Calculated properties

With DFT-HSE06, we obtain for Co3 Fe1 Ga2 (110) (P4/mmm, no. 123) (6.0 Å thick layer) an electronic DOS in a window of about ±0.2 eV centered on the Fermi energy of 0.210 states/eV per atom, a DOS spin polarization near EF of 1.99 % and a maximum atom-resolved spin moment of 3.341 μB.

With DFT-HSE06, we obtain for Pd3 Te1 (110) (I-4, no. 82) (14.4 Å thick layer) an electronic DOS in a window of about ±0.2 eV centered on the Fermi energy of 0.277 states/eV per atom.

Calculations on a (001) film of NbNi3 (about 14 Å thick) with DFT-r2SCAN yield an electronic DOS in a window of about ±0.2 eV centered on the Fermi energy of 0.614 states/eV per atom.

Calculations on a (100) slab of Ir3 Ni1 (ca. 8 Å thick, outermost iridium exchanged for platinum) with DFT-HSE06 yield an electronic DOS in a window of about ±0.2 eV centered on the Fermi energy of 0.351 states/eV per atom, a DOS spin polarization near EF of 7.54 % and a maximum atom-resolved spin moment of 1.296 μB.

Calculations on Al1 Pt1 Y2 (110) (P4/mmm, no. 123) (12.5 Å thick layer) with LDA (VWN) yield an electronic DOS in a window of about ±0.2 eV centered on the Fermi energy of 0.658 states/eV per atom.

Calculations on the (001) surface of NbRhAs2 (Pnma) (12.7 Å film) with DFT-HSE06 yield an electronic DOS in a window of about ±0.2 eV centered on the Fermi energy of 0.368 states/eV per atom.

With DFT-HSE06, we obtain for the (11-20) surface of Sc4PtNi2Au (R-3m) (6.8 Å film) an electronic DOS in a window of about ±0.2 eV centered on the Fermi energy of 0.480 states/eV per atom.

Calculations on the (101) surface of TiRu3Al2 (P4/mmm) (11.4 Å film) with HISS yield an electronic DOS in a window of about ±0.2 eV centered on the Fermi energy of 0.330 states/eV per atom.

With DFT-r2SCAN, we obtain for Ga1 Ni1 V4 (010) (Cmmm, no. 65) (6.2 Å thick layer) an electronic DOS in a window of about ±0.2 eV centered on the Fermi energy of 1.496 states/eV per atom.

Calculations on the (110) surface of Ti3In (Fm-3m) (6.9 Å film) with v2-sregTM yield an electronic DOS in a window of about ±0.2 eV centered on the Fermi energy of 1.093 states/eV per atom and a DOS spin polarization near EF of -7.81 %.

With DFT-r2SCAN, we obtain for Ru4 Sn6 Y1 (001) (I-42m, no. 121) (9.8 Å thick layer) an electronic DOS in a window of about ±0.2 eV centered on the Fermi energy of 0.592 states/eV per atom.

Calculations on the (001) surface of TiPdP (Pnma) (3.6 Å film) with DFT-HSE06 yield an electronic DOS in a window of about ±0.2 eV centered on the Fermi energy of 0.469 states/eV per atom.

With DFT-PBEsol, we obtain for Cu1 Pd1 Sc2 (P4/mmm, no. 123) an electronic DOS in a window of about ±0.2 eV centered on the Fermi energy of 0.705 states/eV per atom and a Fermi velocity averaged over the Fermi surface of 4.902 10⁵ m/s.

With N12, we obtain for Y2Pt6P (R-3m) an electronic DOS in a window of about ±0.2 eV centered on the Fermi energy of 0.341 states/eV per atom.

Calculations on Au3 Cu2 Pd3 (100) (Immm, no. 71) (5.9 Å thick layer) with DFT-HSE06 yield an electronic DOS in a window of about ±0.2 eV centered on the Fermi energy of 0.246 states/eV per atom.

Calculations on a (110) film of Hf3SiN (about 10 Å thick (on the ordered crystal's own axes), with Zr for the outermost Hf) with vdW-DF2 yield an electronic DOS in a window of about ±0.2 eV centered on the Fermi energy of 0.821 states/eV per atom.

Calculations on a (0001) slab of Fe2 Ru2 V3 (slab thickness of about 12 Å, indexed in the ordered cell, Fe atoms nearest the surface replaced with Co) with DFT-PBEsol yield an electronic DOS in a window of about ±0.2 eV centered on the Fermi energy of 0.860 states/eV per atom, a DOS spin polarization near EF of -8.85 % and a maximum atom-resolved spin moment of 1.748 μB.

Calculations on C1 Ga1 Mo2 (R3m, no. 160) with r2SCAN+D3(BJ)+SOC yield an electronic DOS in a window of about ±0.2 eV centered on the Fermi energy of 0.486 states/eV per atom and a Fermi velocity averaged over the Fermi surface of 4.749 10⁵ m/s.

With DFT-PBEsol, we obtain for CaLaSi2 (Cmcm) an electronic DOS in a window of about ±0.2 eV centered on the Fermi energy of 0.575 states/eV per atom, a G_Hill of 42.64 GPa, an E_Hill of 102.9 GPa, a Poisson's ratio (Hill) of 0.206, a longitudinal acoustic velocity (polycrystalline average) of 5.321 km s⁻¹ and a shear sound speed (polycrystalline) of 3.236 km s⁻¹.

Calculations on Al2 Co1 Fe1 (110) (Fm-3m, no. 225) (10.0 Å thick layer) with DFT-PBEsol yield an electronic DOS in a window of about ±0.2 eV centered on the Fermi energy of 1.045 states/eV per atom, a DOS spin polarization near EF of -40.02 % and a maximum atom-resolved spin moment of 1.995 μB.

With DFT-PBEsol, we obtain for Co3 Cu3 Ta2 (010) (Cm, no. 8) (9.0 Å thick layer) an electronic DOS in a window of about ±0.2 eV centered on the Fermi energy of 0.888 states/eV per atom.

With DFT-PBEsol, we obtain for B2 Cr3 (101) (P4/mbm, no. 127) (5.1 Å thick layer) (remark: doubtful) an electronic DOS in a window of about ±0.2 eV centered on the Fermi energy of 0.751 states/eV per atom, a DOS spin polarization near EF of 2.82 % and a maximum atom-resolved spin moment of 1.371 μB.

In the lab, Ni (Fm-3m) shows an ordered moment of 0.6 μB (fcc, for Ni, 0 K, neutron diffraction). With DFT (LDA), we obtain for fcc nickel an electronic DOS in a window of about ±0.2 eV centered on the Fermi energy of 1.712 states/eV per atom, a Fermi velocity averaged over the Fermi surface of 2.790 10⁵ m/s, a DOS spin polarization near EF of -79.33 % and a maximum atom-resolved spin moment of 0.616 μB.

With DFT-PBEsol, we obtain for rutile chromium(IV) oxide (100) (P42/mnm, no. 136) (6.6 Å thick layer) an electronic DOS in a window of about ±0.2 eV centered on the Fermi energy of 0.420 states/eV per atom, a DOS spin polarization near EF of 99.87 % and a maximum atom-resolved spin moment of 2.238 μB.